Simulation summary

| compound | case | functional | remark | result |
|---|---|---|---|---|
| inward diffusion of B at the N-terminated ε-TaN(10-11) surface | 1.2 B atoms/nm², from its most stable site on the surface to that up to 2.15 Å deep | RPBE on rescaled rev-vdW-DF2 geometries | not checked against measurements; a lower route may have been missed; the saddle leads to a state with a displaced host atom; not the effective barrier, as the route passes a lower minimum that would trap the atom | energy of the saddle point relative to the starting site, without zero-point energy 2.36 eV |
| Rh(EtCp)(cod) adsorbed on Rh(211) precovered with 7.9 NH per nm² | 1.78 nm² cell, cod: 1,5-cyclooctadiene | r2SCAN+rVV10//rev-vdW-DF2 | the same calculation in rev-vdW-DF2 missed its lab check on clean surfaces; an adsorbate's ring lies on the surface, and has nearly left its metal; an adsorbed state may be short-lived; the slab's lower magnetic state isn't used; it binds differently on the clean surface | change in E$_{ads}$ with respect to the pristine surface (positive = less strongly bound) 2.64 eV |
| F diffusion along the Σ17 (530)[001] symmetric tilt grain boundary in bcc W | - | RPBE | the same calculation in r2SCAN missed its lab check | ΔE$_{seg}$ (reference: most stable solute site in bulk W, negative = segregation favored) -2.79 eV |
| SiH4 adsorbed on Si-terminated TaSi2(10-12) precovered with 17.7 Ta per nm² | 1.53 nm² cell | rev-vdW-DF2 | an adsorbed state may be short-lived; it may split as it lands; the layer has a lower arrangement that the search missed | Bader charge on the adsorbate (net) -1.05 e; work-function difference between the surface with and without the adsorbate 0.07 eV; largest harmonic frequency of the adsorbed species 2143 cm-1 |
| Si-terminated PtSi(011) with one Pt atom 1.0 Å below the surface replaced by Rh | cell edges b₀ < a₀ < c₀ | r2SCAN+rVV10 on rescaled rev-vdW-DF2 geometries | the same calculation in rev-vdW-DF2 missed its lab check on pure metals | formation energy of substitutional Rh on the Pt site (referenced to the elemental solids) -0.28 eV; E$_{segr}$ from a like site at 4.0 Å depth to this site (negative if exothermic) 0.28 eV |
| Ta atom dissolved interstitially in amorphous Si$_{2}$N$_{2}$O | averaged over cells with only the lowest-energy site of each counted | HSE06 on r2SCAN geometries | not checked against measurements; a learned potential made the glass; the guest binds to a flaw of the glass in some cells | (3+/2+) thermodynamic transition level above the valence band edge 0.75 eV; (2+/+) thermodynamic transition level above the valence band edge 1.34 eV; (+/0) thermodynamic transition level above the valence band edge 2.58 eV |
| monolayer HfS$_{2}$ supported by a polar CuInP$_{2}$Se$_{6}$ monolayer | (√3×√3)R30° on (1×1), polar layer strained to fit, with HfS$_{2}$ on its Cu-bearing face and its dipole pointing toward that face | rev-vdW-DF2 with spin-orbit coupling | not checked against measurements; rough, as the gap is nearly or fully closed | energy of the HfS$_{2}$ valence-band top with respect to the polar layer's valence-band top -1.051 eV; HfS$_{2}$ VBM vs. vacuum below the polar layer -6.628 eV; CBO (HfS$_{2}$ CBM minus polar-layer CBM) -0.891 eV; HfS$_{2}$ CBM referenced to the vacuum level on the polar-layer side -5.515 eV |
| ferroelectric LiTaO$_{3}$ | Fe-for-Ta substitution | DD-RSH-CAM | less sure for a partly filled d or f shell; a charge may not be stable; the carriers may be the host's own; this method missed its lab check | (4+/3+) thermodynamic transition level above the valence band edge 1.44 eV; (4+/3+) thermodynamic transition level below the conduction band edge 5.10 eV |